Computed values

cubic CaF2, vanadium at the Ca position; DD-RSH-CAM; emission bandwidth at 300 K for hole capture by a center of charge 0: 0.92 eV
Ga2TeS2 (Cc, no. 9), point defect Te(S), Wyckoff position 4a (0.03, 0.41, 0.11); r2SCAN+rVV10 with HSE06 band edges; emission bandwidth at 300 K for hole capture by a center of charge -2: 0.33 eV